Simulation summary

CaO7Ti2Zr (space group C2); DFT (r2SCAN); hole mass mh at 6 degrees from [101] 1.6 mₑ; m*h,b 4.6 mₑ; hole mass mh at 9 degrees from [10−1] 5.3 mₑ
BaZn2Sn2O7 (space group I4/mmm); DFT (r2SCAN); hole effective mass in the ab plane 1.1 mₑ; hole mass parallel to the c-axis 36 mₑ
Bi3Br2NaO4 (space group Amm2); DFT (r2SCAN); m*h,b 1.2 mₑ; hole mass parallel to the c-axis 2.9 mₑ; hole eff. mass (a direction) 4.6 mₑ
ordered CdSe0.8S0.2 (space group P3m1); r2SCAN+rVV10; hole effective mass in the ab plane 0.81 mₑ
BiClS2Sn (space group C2/m); r2SCAN+rVV10; hole mass mh at 3 degrees from [10−1] 0.32 mₑ; m*h,b 0.47 mₑ; hole mass mh at 19 degrees from [101] 0.68 mₑ
Li2Fe3SnO8 (space group Cc); r2SCAN+U; hole mass mh at 4 degrees from [101] 1.6 mₑ; m*h,b 2.6 mₑ; hole mass mh at 23 degrees from [10−1] 6.2 mₑ
Cd2GaKO4 (space group I-42m); DFT (r2SCAN); hole effective mass in the ab plane 1.7 mₑ; hole mass parallel to the c-axis 1.3 mₑ
GaSF (space group Pnnm); r2SCAN+rVV10; m*h,b 0.59 mₑ; hole eff. mass (a direction) 4.5 mₑ; hole mass parallel to the c-axis 7.1 mₑ
SnTcBr6 (space group C2/m); r2SCAN+rVV10; hole mass mh at 8 degrees from [10−1] 0.20 mₑ; hole mass mh at 7 degrees from [101] 1.0 mₑ; m*h,b 11 mₑ
AuClO2 (space group C2/c); r2SCAN+rVV10; valence-band hole effective mass at an angle of 8° to the reciprocal axis a* 0.32 mₑ; hole effective mass at 8° from the c axis 0.71 mₑ; m*h,b 1.2 mₑ
AuF6Pd (space group P2_1/c); DFT (r2SCAN); hole eff. mass (a direction) 0.76 mₑ; m*h,b 2.5 mₑ
O6P2SrTl2 (space group C2/m); DFT (r2SCAN); hole effective mass mh* at 6° from the (001) normal 0.69 mₑ; m*h,b 2.1 mₑ; hole effective mass at 6 degrees from the crystallographic a direction 3.9 mₑ
LaCmZr2O7 (space group Imma); DFT (r2SCAN); m*h,b 5.6 mₑ; hole mass parallel to the c-axis 7.4 mₑ; hole eff. mass (a direction) 14 mₑ
ordered MgTe0.5Se0.5 (space group R3m); r2SCAN+rVV10; hole effective mass in the ab plane 0.68 mₑ; hole mass parallel to the c-axis 14 mₑ
Bi2DyLi3S6 (space group C2/m); DFT (r2SCAN); hole effective mass at 10 degrees from the crystallographic a direction 0.23 mₑ; hole effective mass mh* at 10° from the (001) normal 0.91 mₑ; m*h,b 1.2 mₑ
C18H48GeSi3Sn (space group R3); r2SCAN+rVV10; hole effective mass in the ab plane 16 mₑ; hole mass parallel to the c-axis 13 mₑ